DFT results

formula & symmetry & theory & result \\
\hline
Bi$_2$Pd$_8$Mn & Immm, no. 71 & r2SCAN & volume 17 Å3/atom \\
Ba2Sr3Ca5 & C2/c & r2SCAN & smallest calcium–calcium separation d$_{min}$ 3.81 Å; d$_{NN}$(Sr–Ca) 3.94 Å; d$_{NN}$(Ba–Ca) 3.96 Å \\
Ni$_2$ThSi$_2$ & I4/mmm, no. 139 & r2SCAN & unscreened free-carrier plasma energy ħω_p 4.76 eV; minimum unscreened ħω_p over polarizations 4.25 eV; lowest plasmon energy ħω_pl 16.43 eV; solar-weighted absorptance of an optically thick sample 48 %; visible light transmission (VLT) through a 10 nm film 27 %; spectral extent of optical hyperbolicity 0.00 eV \\
NpPb$_2$Rb$_3$Se$_6$ & C2/m, no. 12 & HSE06 & calculated energy band gap 0.0 eV \\